DFT results

PBE predicts that SrZn$_2$Si$_2$ [Imm2] has a density of states within about 0.2 eV of the Fermi energy of 0.247 states/eV per atom.
PBE+rVV10L gives the (10$\bar{1}$0) facet of ordered W$_{0.5}$Mo$_{0.5}$N [P$\bar{3}$m1] (t$_{film}$ = 9.8 Å) a density of states within about 0.2 eV of the Fermi energy of 0.454 states/eV per atom.